We ran r2SCAN on a sheet of WMoTe4 [Pmmn] (1 layer) (remark: doubtful: it includes the strain energy of another functional's geometry) and found that its energy of formation is -0.18 eV per atom. We ran r2SCAN+rVV10 on zirconium incorporated on the hafnium sublattice in rhombohedral HfIN [No. 166] (substituted fraction x = 1/8) (remark: doubtful: it includes the strain energy of another functional's geometry) and found that its substitution energy is 0.03 eV. We ran PW91 on a beta-BFe(001) slab (film thickness 8.0 Å) and found that its net moment is 0.84 μB per atom. When monoclinic HfSSe [No. 12] is calculated with optB88-vdW, the hole mass (harmonic mean over directions) is 0.298 m_e. We ran optB88-vdW on a nanosheet of orthorhombic BrGe2N [No. 31] (layer number N = 1) and found that its electron affinity is 4.43 eV. We ran PBE on a neutral nickel-on-zirconium antisite in cubic Ni2Zr [No. 227] (24-atom cell, Ni-rich growth conditions) and found that its defect formation energy is -1.72 eV. We ran PET-MAD-S 1.6 (machine-learned potential) on a cubic AlInPt(110) slab [No. 216] (film thickness 4.4 Å) and found that its surface energy is 1.11 J/m². We ran PBEsol on a tetragonal InTi(110) slab [No. 123] (film thickness 8.4 Å) and found that its work function is 4.15 eV. We ran LDA on neutral interstitial hydrogen in orthorhombic AlIn2N3 [No. 36] (supercell size: 24 atoms, reference: pure elements) (remark: doubtful: it includes the strain energy of another functional's geometry) and found that its defect formation energy is 0.92 eV. When a monoclinic GaInO3(001) slab [No. 12] (film thickness 5.9 Å) is calculated with PBEsol, the ionization potential is 6.66 eV. We ran LDA on a trigonal CHf3N2(10-10) slab [No. 164] (film thickness 5.5 Å) and found that its work function is 4.04 eV. When the (001) surface of CsI [Fm-3m] (3.8 Å film) is calculated with LDA, the ionization potential is 5.23 eV. In the lab, CsI (Pm-3m) shows an ionisation energy of 6.4 eV (photoemission threshold). We ran PET-MAD-S 1.6 (machine-learned potential) on monoclinic C5GeSi4Sn2 [No. 6] and found that its energy of formation is 0.26 eV per atom. We ran PET-MAD-S 1.6 (machine-learned potential) on rhombohedral AsGa2N [No. 160] and found that its volume is 16.7 Å³ per atom. When orthorhombic ordered InP0.8As0.2 [No. 44] is calculated with HSE06@PBE, the calculated smallest direct gap is 0.824 eV. We ran HSE06@PBE on a nanosheet of trigonal H2O6P2Zr [No. 164] (layer number N = 1) and found that its calculated smallest direct gap is 6.421 eV. We ran PW91 on a trigonal BeO2Zn(11-20) slab [No. 156] (film thickness 4.5 Å) and found that its electron affinity is 3.36 eV. We ran PBEsol on a tetragonal Co3Fe2Ga(110) slab [No. 123] (film thickness 4.0 Å) (remark: doubtful) and found that its density of states within about 0.2 eV of the Fermi level is 1.002 states/eV per atom. We ran PBE+D3(BJ) on monoclinic S5Se [No. 5] and found that its mean distance from Se to its 2 nearest neighbours is 2.258 Å and its mean distance from S to its 2 nearest neighbours is 2.120 Å. We ran PBEsol on a (110) surface slab of NSc (ca. 10 Å thick) and found that its ionization potential is 3.38 eV. We ran PBE on B1 CdO and found that its density of states within about 0.4 eV of the Fermi level is 0.045 states/eV per atom. When tetragonal Ta2V [No. 139] is calculated with PBEsol, the lattice constant a is 3.167 Å, the lattice constant c is 9.628 Å, the density is 14.20 g/cm³, the mean distance to the nearest neighbour is 2.712 Å and the shortest distance between two atoms is 2.712 Å. When bismuth incorporated on the zirconium sublattice in Ruddlesden-Popper Ba2O4Zr (substituted fraction x = 1/5) is calculated with MACE-MPA-0 (machine-learned potential), the substitution energy is 7.25 eV. When a neutral Si vacancy (site 5 of 5) in CSi5 [P3m1] (24-atom cell) is calculated with rev-vdW-DF2 (remark: doubtful), the density of states within about 0.4 eV of the Fermi level is 0.219 states/eV per atom.